Simulation summary

| Compound | Symmetry | Case | Functional | Remark | Result |
|---|---|---|---|---|---|
| AgGa₃Al(101̄0) surface | No. 186 | 10.2 Å thick layer | PBEsol | doubtful | average DOS within approximately ±0.2 eV of the Fermi level 0.352 states/eV per atom |
| Au₅Zn₂Ga₂(1 1 0) surface | No. 12 | 7.8 Å thick layer | HSE06 | - | average DOS within approximately ±0.2 eV of the Fermi level 0.277 states/eV per atom |
| Cu₄Al | - | (110)-oriented film, film thickness ~12 Å, {210}-oriented with respect to the parent cubic axes, Ni in place of the outermost Cu | PBEsol | - | average DOS within approximately ±0.2 eV of the Fermi level 0.433 states/eV per atom |
| VSn₂S₆ | No. 148 | ultrathin sheet, thickness of 2 layers | LDA | - | average DOS within approximately ±0.2 eV of the Fermi level 0.276 states/eV per atom |
| Co₂NiCu₂(1 1 0) surface | No. 107 | 5.2 Å thick layer | PBEsol | - | average DOS within approximately ±0.2 eV of the Fermi level 1.284 states/eV per atom; spin polarization ratio near the Fermi energy -73.67 %; maximum local spin moment 1.891 μB |
| Au₅Ag₄(1 0 0) surface | No. 139 | 17.3 Å thick layer | PBEsol | doubtful | average DOS within approximately ±0.2 eV of the Fermi level 0.323 states/eV per atom |
| L12 TiPd₃(3 1 1) surface | - | 5.8 Å thick layer | r2SCAN | - | average DOS within approximately ±0.2 eV of the Fermi level 0.553 states/eV per atom |
| Ta₅Fe(1 1 0) surface | No. 123 | 6.7 Å thick layer | HSE06 | - | average DOS within approximately ±0.2 eV of the Fermi level 0.582 states/eV per atom; spin polarization ratio near the Fermi energy -24.45 %; maximum local spin moment 2.746 μB |